Q: What does r2SCAN give for Sc2YN3 in Immm (remark: doubtful)?
A: The conduction-band effective mass is 0.23 m_0.

Q: What does RPBE give for a two-dimensional (2D) nanosheet of MoS2 (molybdenum disulfide) (+2.4% equibiaxial in-plane strain)?
A: The conduction-band effective mass is 0.42 m_0.

Task: estimate the PBE result for Au4AsF in P-43m, cubic.
Answer: conduction-band effective mass 0.12 m_0

Q: What does PBE give for InCu7O4 in C2/m, monoclinic (under biaxial strain of +2.4% in the (001) plane) (remark: doubtful)?
A: The conduction-band effective mass is 0.30 m_0.

Task: estimate the PBEsol result for HfTiO4 (hafnium titanate) in P-4m2, tetragonal (at 3 GPa) (remark: doubtful).
Answer: conduction-band effective mass 1.01 m_0

Task: estimate the revTPSS result for MnSiCO in Cm.
Answer: conduction-band effective mass 1.25 m_0

Task: estimate the LAK result for Cu3TeS3Cl in R3m, rhombohedral (under biaxial strain of -1.6% in the (10-10) plane) (remark: doubtful).
Answer: conduction-band effective mass 0.99 m_0

Q: What does LDA give for NaLaTi2O6 (sodium lanthanum titanate) in I-42m, tetragonal (remark: doubtful)?
A: The conduction-band effective mass is 0.77 m_0.